{"formula": "VMnGe", "sg": "F-43m", "xc": "DFT (r2SCAN)", "root-mean-square Fermi velocity [10⁵ m/s]": 4.32, "excess of the majority spin's squared plasma frequency over the minority's [eV²]": -1.3}
{"formula": "CsCl-type RuSi", "sg": "Pm-3m", "xc": "DFT (r2SCAN)", "net magnetic moment [μB per atom]": 0.00}
{"formula": "La2AuPaO6", "sg": "P6_3/mmc", "case": "temperature: 300", "xc": "Boltzmann equation in PET-MAD, on a structure that the potential relaxed and DFT didn't", "share of the lattice thermal conductivity that is tunnelling between modes at 300 K by the Boltzmann equation in a learned potential [%]": 6, "share of the heat-carrying phonons' scattering that is by four-phonon collisions at 300 K by the Boltzmann equation in a learned potential [%]": 8, "free path beyond which half of the heat is carried at 300 K by the Boltzmann equation in a learned potential [nm]": 51.7}
{"formula": "KSmHf2O6", "sg": "Pmc21", "case": "no spin", "xc": "DFT (r2SCAN)", "volume [Å³ per atom]": 13.3}
{"formula": "BaCaPb", "sg": "P4/nmm", "xc": "DFT (r2SCAN)", "density [g/cm³]": 5.35, "energy above competing phases [meV/atom]": 9, "cohesive energy [eV/atom]": 3.09}
{"formula": "double perovskite Cs2NaBiBr6", "xc": "r²SCAN+rVV10", "calculated least direct gap [eV]": 3.68}
{"formula": "Cr3C", "sg": "Pnma", "xc": "DFT (r2SCAN)", "formation energy [eV per atom]": 0.11}
{"formula": "PaPt2B2C", "sg": "I4/mmm", "xc": "DFT (r2SCAN)", "formation energy [eV per atom]": -0.62}
{"formula": "TmCuO3", "sg": "R3c", "xc": "DFT (r2SCAN)", "density [g/cm³]": 8.71, "energy above competing phases [meV/atom]": 94}
{"formula": "Fe4GaB4", "sg": "Immm", "xc": "DFT-PBEsol", "mean linear thermal expansion at 300 K in the full quasi-harmonic approximation by PBEsol [10⁻⁶/K]": 8.6, "share of the positive part of the expansion at 300 K that modes with a negative Grüneisen parameter cancel, by PBEsol [%]": 0.0}
{"formula": "Pd2AgH2", "sg": "P3m1", "xc": "DFT (r2SCAN)", "coherence length without defects in r2SCAN [nm]": 1780, "London penetration depth without defects in r2SCAN [nm]": 35, "product of λ and the phonons' mean square energy in r2SCAN [meV²]": 1819, "logarithmic mean energy of the phonons that couple in r2SCAN [meV]": 19.8}
{"formula": "LiCaFeSb2", "sg": "P2_1/c", "xc": "DFT (r2SCAN)", "volume [Å³ per atom]": 25.4}